Computed values

1. orthorhombic scandium iridium bismuth oxide Sc2IrBiO8 (Cmmm): optB88-vdW (remark: not the ground state; doubtful: the moment doesn't fit the electron count, so bands are partly filled on this k-mesh) theoretical width of the largest electronic gap close to EF 0.415 eV, theoretical energy separation between the highest filled and lowest empty states 0.000 eV
2. orthorhombic MgZn2S2Te (Imm2), (100) surface, 10.0-Å-thick slab: PBEsol+D3(BJ) (remark: doubtful: it includes the strain energy of another functional's geometry) specific surface energy 0.58 J/m²
3. wurtzite CdSe (P63mc), Zn_Cd, with 4.17% zinc: DFT-HSE06 theoretical width of the largest electronic gap close to EF 1.554 eV, theoretical energy separation between the highest filled and lowest empty states 1.554 eV [measured: undoped CdSe (P63mc): band gap 1.74 eV (300 K)]
4. Li2Ba2BiSb (Imma): DFT-HSE06 mean separation ⟨d⟩ between antimony and its 4 closest neighbors 2.936 Å
5. tetragonal intermetallic WMo8 (I4/mmm), W_Mo× (next to 6 Mo and 2 W), 27-atom host supercell, W-rich regime: DFT-PBEsol E_form 0.00 eV
6. La3Au3Zn8 (P-1): DFT-r2SCAN density of states within about 0.4 eV of the Fermi energy 0.487 states/eV per atom
7. LuCuO2 (P63/mmc), neutral Cu-on-Lu antisite, 32-atom cell, from the pure elements: r²SCAN+D3(BJ)-ATM E_form 8.80 eV
8. monoclinic InAl3P2SbAs (Cm): DFT-PBEsol calculated Vickers hardness (empirical relation) 5.361 GPa, polycrystalline longitudinal sound velocity 5.447 km s⁻¹, S-wave velocity of the polycrystalline material 3.020 km s⁻¹, θD from elastic constants 346.1 K
9. tetragonal yttrium scandium germanide Y2ScGe2 (P4/mbm), (100) surface, 14.5-Å-thick slab: r²SCAN+SOC density of states within about 0.2 eV of the Fermi energy 0.726 states/eV per atom
10. trigonal magnesium copper zinc oxide MgCu2Zn3O6 (P31m): SevenNet-0 (machine-learned potential) formation energy per atom -1.29 eV atom⁻¹
11. orthorhombic Ga2Al3As3Sb2 (Imm2): PET-OMat-S (machine-learned potential) V/N 26.2 A^3/atom
12. monoclinic NbW2S3Te3 (Cm), sheet, 3L: rVV10 cleavage energy Ecl 0.45 J/m²
13. monoclinic intermetallic PdAuAg4 (C2/m), (010) surface, 8.1-Å-thick slab: DFT (LDA) density of states within about 0.2 eV of the Fermi energy 0.263 states/eV per atom
14. Sb4STe5 (Cm): r²SCAN+D4 (remark: doubtful: the gap is so narrow that the bands may be inverted) electron effective mass 0.17 m_0
15. monoclinic lanthanum bismuth oxide LaBiO4 (C2/c), (001) surface, 6.2-Å-thick slab: r²SCAN+D3(BJ)-ATM theoretical minimum direct band gap 1.352 eV
16. monoclinic tin gallium fluoride SnGaF5 (C2/c): DFT-HSE06 theoretical width of the largest electronic gap close to EF 5.008 eV, theoretical energy separation between the highest filled and lowest empty states 5.008 eV